Within r²SCAN, S_Se (3-fold site) in a sheet of Bi2Se2Te (25% S doping) (remark: doubtful) is found to have a CBM depth below vacuum of 4.42 eV.